{"formula": "Cd2Sb3Br", "sg": "C2/c, #15", "xc": "r2SCAN+rVV10", "nearest-neighbour bond length d(Cd–Br) [Å]": 2.77, "nearest-neighbour bond length d(Cd–Sb) [Å]": 2.78}
{"formula": "KCuPaSe4", "sg": "P21/m, #11", "xc": "r2SCAN+rVV10", "nearest-neighbour bond length d(Cu–Se) [Å]": 2.34, "nearest-neighbour bond length d(Pa–Se) [Å]": 2.71, "nearest-neighbour bond length d(K–Se) [Å]": 3.25}
{"formula": "Li4Pu3ZrSe8", "sg": "R-3m, #166", "xc": "DFT (r2SCAN)", "nearest-neighbour bond length d(Zr–Se) [Å]": 2.76, "nearest-neighbour bond length d(Li–Se) [Å]": 2.81, "nearest-neighbour bond length d(Pu–Se) [Å]": 2.90}
{"formula": "Ta3Pt4", "sg": "I4/mmm, #139", "xc": "DFT (r2SCAN)", "nearest-neighbour bond length d(Ta–Pt) [Å]": 2.70, "dNN(Pt–Pt) [Å]": 2.74}